{"formula": "single F atom adsorbed on clean NiAl(110)", "xc": "rev-vdW-DF2", "remark": "not checked against measurements", "adsorption energy from the free atom (negative if bound) [eV]": -4.867}
{"formula": "Pd adatom on Ir(111)", "xc": "RPBE", "remark": "the same calculation in r2SCAN+rVV10 missed its lab check on metal adatoms", "adsorption energy from the free atom (negative if bound) [eV]": -2.942}